DFT results

| Formula | Space group | Theory | Remark | ΔH_mix relative to InGaO3 (P61) and AlGaO3 (P61) [meV per atom] |
|---|---|---|---|---|
| triclinic Ga6In5AlO18 | P1 | DFT (LDA) | doubtful: it includes the strain energy of another functional's geometry | 8.711 |
| trigonal Ga2InAlO6 | P31 | DFT (LDA) | doubtful: it includes the strain energy of another functional's geometry | 21.68 |